Computed values

HSE06 hybrid DFT predicts that CaAuBi (P4/nmm) has a density of electronic states g(E) within roughly 0.2 eV on either side of the Fermi level of 0.131 states/eV per atom.